Computed values

1. orthorhombic Pt2TiGe in Imm2, non-spin-polarized: DFT (r2SCAN) density 12.52 g/cm³, cohesive energy 5.71 eV/atom, states at Fermi level 0.446 per eV per atom
2. IrCuSi2 in C2/c: DFT (r2SCAN) density 9.13 g/cm³, energy above competing phases 59 meV/atom, cohesive energy 5.50 eV/atom, states at Fermi level 0.15 per eV per atom
3. trigonal Li2ReI6 in P-31m: DFT (r2SCAN) density 5.51 g/cm³, cohesive energy 2.59 eV/atom
4. orthorhombic BiNi2TiO6 in P2_12_12_1: r2SCAN+U+rVV10 density 7.13 g/cm³, energy above competing phases 59 meV/atom
5. Mg4Si in P4/nmm: DFT (r2SCAN) density 1.90 g/cm³, energy above competing phases 16 meV/atom, cohesive energy 2.41 eV/atom, states at Fermi level 0.19 per eV per atom
6. trigonal YGeRuO6 in P-31c: DFT (r2SCAN) density 5.58 g/cm³, energy above competing phases -9 meV/atom, cohesive energy 5.64 eV/atom
7. corundum-type indium oxide in R-3c, non-spin-polarized: r2SCAN+U density 7.23 g/cm³; vs measured: In2O3 (corundum type, R-3c): density = 7.31 g/cm³ (calculated from cell)
8. triclinic Ir2Zn3Sn5 in P1: DFT (r2SCAN) density 8.84 g/cm³, energy above competing phases 161 meV/atom, cohesive energy 3.55 eV/atom, states at Fermi level 0.36 per eV per atom
9. orthorhombic La2CuScS5 in Cmc2_1, non-spin-polarized: r2SCAN+rVV10 density 4.82 g/cm³, cohesive energy 5.68 eV/atom
10. orthorhombic KCuCl3 (potassium copper trichloride) in Cmcm: r2SCAN+U density 2.94 g/cm³, energy above competing phases 20 meV/atom; vs measured: KCuCl3 (monoclinic, P21/c): density = 2.86 g/cm³
11. tetragonal W4Al in I4/m: DFT (r2SCAN) density 16.18 g/cm³, energy above competing phases 61 meV/atom, cohesive energy 7.10 eV/atom, states at Fermi level 0.44 per eV per atom
12. Zn3ZrS5 in Pmn21, no spin: r2SCAN+rVV10 density 4.07 g/cm³, cohesive energy 4.15 eV/atom
13. Ir2Si3 in Pnma: DFT (r2SCAN) density 10.73 g/cm³, energy above competing phases 60 meV/atom, cohesive energy 6.28 eV/atom, states at Fermi level 0.17 per eV per atom
14. monoclinic TiGeMoO6 in Pc: r2SCAN+U density 5.54 g/cm³, energy above competing phases 33 meV/atom
15. La3MoS6 in Pnnm: r2SCAN+rVV10 density 5.14 g/cm³, energy above competing phases 66 meV/atom, cohesive energy 5.78 eV/atom
16. monoclinic Pd5Ag2Si3 in P2_1/m, non-spin-polarized: DFT (r2SCAN) density 9.28 g/cm³, cohesive energy 4.50 eV/atom, states at Fermi level 0.178 per eV per atom
17. orthorhombic NbMnSi in Pnma: DFT (r2SCAN) density 6.90 g/cm³, cohesive energy 5.39 eV/atom, states at Fermi level 0.296 per eV per atom
18. CuCoF3 in P21/c: r2SCAN+U density 5.16 g/cm³, energy above competing phases 39 meV/atom, states at Fermi level 0.04 per eV per atom
19. Mg3WP4 in Pca21: r2SCAN+rVV10 density 4.55 g/cm³, cohesive energy 4.02 eV/atom
20. hexagonal Zr4PtB6 in P-6m2: DFT (r2SCAN) density 7.96 g/cm³, energy above competing phases 111 meV/atom, cohesive energy 6.94 eV/atom, states at Fermi level 0.38 per eV per atom
21. NiHf2GeTe5 in R-3m: r2SCAN+rVV10 density 7.63 g/cm³, energy above competing phases 56 meV/atom, cohesive energy 4.55 eV/atom, states at Fermi level 0.28 per eV per atom
22. monoclinic ordered AgAlTe1.5S0.5 in C2: r2SCAN+rVV10 density 5.14 g/cm³, energy above competing phases 37 meV/atom, cohesive energy 3.55 eV/atom
23. monoclinic Mg2CdBi2 in P2_1/m: r2SCAN+rVV10 density 6.93 g/cm³, energy above competing phases 18 meV/atom, cohesive energy 2.20 eV/atom, states at Fermi level 0.08 per eV per atom
24. triclinic Rh2ZrS5 in P-1: r2SCAN+rVV10 density 5.04 g/cm³, energy above competing phases 148 meV/atom, cohesive energy 5.06 eV/atom